Calculated properties

## Al(C2H5)3* → Al(C2H5)2* + C2H5* on Al3Ti(110) with Al termination and a C2H5 precoverage of 5.0 per nm², simulation cell of 1.4 nm² in the surface plane
harmonic transition-state theory on r²SCAN+rVV10//rev-vdW-DF2 results
remark: the same calculation in rev-vdW-DF2 missed its lab check on clean surfaces' barriers; the layer rearranges into a higher form than its reference, and a lower one may exist; may be too fast, as any rise to the separated fragments isn't counted; further bonds break past the saddle
log10 of the reactive uptake coefficient at 300 °C, excluding site blocking by the layer: -12.3

## Ru(0001) with one fcc-bound H atom per top-layer Ru atom, N atom (bonded to 2 C and Al) of intact adsorbed Al(NMe2)3, surface concentration Γ = 0.99 nm⁻²
RPBE ΔSCF on r²SCAN+rVV10 geometries results
remark: not checked against measurements; a bond of the surface opens; the hole is probably overscreened in this small cell
core-level N 1s binding-energy shift (relative to N bonded to 2 C and Al in gaseous Al(NMe2)3, after adding the adsorbate-free surface's work function): -1.20 eV

## 4H-SiC, H at an interstitial site adjacent to substitutional S on the C site (H_i–S_C), C(k) site, total magnetization 0 μ_B (q = +3) and 1 μ_B (q = +2)
DD-r²SCAN results
remark: it has rearranged away from the named sites; one charge is never the lowest (negative U); the pair isn't bound at some charges
(3+/2+) charge transition level above the VBM: 1.65 eV
(3+/2+) charge transition level below the CBM: 1.85 eV

## H3PO4-promoted aqueous hydrolysis of the Si-Si bond of SiH(SiH3)F-SiH3 (Si cluster model), extra explicit waters: 3, etchant: 1 M, mechanism: associative
LC-ωPBE-D3(BJ)/SMD//B3LYP-D4 results
remark: this method missed its lab check; the change with temperature is unreliable
log10 of the pseudo-first-order Eyring rate constant per bond in s⁻¹ at 80 °C and 1 mol/L etchant: -5.9
log10 of the pseudo-first-order Eyring rate constant per bond in s⁻¹ at 160 °C and 1 mol/L etchant: -4.2

## amorphous In-Ga-Zn oxide (In:Ga:Zn = 2:1:3), 12 O atoms (those within 4 Å of the defect) at an O vacancy holding one H (charge +1; as H on metal; the missing O was bonded to 2 In and 2 Zn; nearest metals Zn at 1.8 Å, In at 2.0 Å, In at 2.5 Å, Zn at 2.7 Å and In at 3.5 Å)
DFT (r2SCAN) results
remark: not checked against measurements; a learned potential made the glass; without the cell's charged background, about 0.2 eV higher per unit of positive charge
mean initial-state O 1s core-level shift (CLS) in binding energy vs. the same atoms without the defect: 0.18 eV

## amorphous In-Ga-Zn-O (In:Ga:Zn = 1:1:2), O atom (neighbours Zn at 2.15 Å (which has 4 O), In at 2.15 Å (6 O), In at 2.17 Å (6 O), In at 2.18 Å (4 O); 3.43 Å from the defect) at an O vacancy holding one H (charge 0; as H on metal; the missing O was bonded to 3 In and 1 Zn; nearest metals Zn at 1.9 Å, In at 2.0 Å, In at 2.3 Å, In at 2.6 Å and Zn at 3.7 Å)
HSE06 on r²SCAN geometries results
remark: not checked against measurements; a learned potential made the glass; it may ionize in a larger cell; this form is never the stable one in HSE06
¹⁷O Fermi contact term: -72.3 MHz
smallest-magnitude principal value of the ¹⁷O hyperfine tensor: -61.2 MHz
principal ¹⁷O hyperfine coupling constant of intermediate magnitude: -61.4 MHz
¹⁷O hyperfine coupling Azz (largest-magnitude principal value): -94.3 MHz

## gaseous TaCl4(OCH2CF3), name: tetrachloro(2,2,2-trifluoroethoxo)tantalum
G0W0@ωB97X-D3(BJ)//ωB97X-D3(BJ) results
remark: not checked against measurements
binding energy of the occupied level numbered 25 from the HOMO, degenerate sets counted once: 32.2 eV
binding energy of the occupied level numbered 26 from the HOMO, degenerate sets counted once: 38.5 eV
binding energy of the occupied level numbered 27 from the HOMO, degenerate sets counted once: 41.3 eV

## Si [Fd-3m, No. 227], Cu dopant on the Si lattice site at the Shockley partial with 90° between its line and Burgers vector, Burgers vector 1/6⟨112⟩, line along ⟨110⟩, glide plane (111), core structure: glide set, with the double-period reconstruction, one defect per 15.4 Å of line
DFT (r2SCAN) results
dNN(Cu), bulk, q = -1: 2.28 Å
Lowdin charge of Cu, bulk defect in charge state -1: 0.78 e